DFT results

ZnLiKTe$_{2}$ (space group I-4m2, No. 119) was studied in PBEsol, where its static dielectric constant equals 12.7.
Within PBEsol, K$_{3}$HCl$_{2}$ (space group P-3m1, No. 164) (+1.5% uniaxial strain along [11-20], other dimensions held) is found to have a static dielectric constant of 6.6.
PtAuScMg (space group P4mm, No. 99) was studied in TM, where its volume equals 17.4 Å³ per atom.
Within LDA, AgTiZr (space group I4mm, No. 107) (-2% uniaxial strain along [100]) is found to have a density of states within about 0.2 eV of the Fermi level of 0.854 states/eV per atom and a mean Fermi velocity of 2.941 10⁵ m/s.